Computed values

When Sr2MnIrO6 (I4/m) is calculated with r2SCAN+U, the nearest neighbours (Mn–O) is 1.93 Å, the nearest neighbours (Ir–O) is 1.94 Å and the nearest neighbours (Sr–O) is 2.58 Å.

When AsF<sub>5</sub> (I4/m) is calculated with r2SCAN+rVV10, the nearest neighbours (As–F) is 1.69 Å.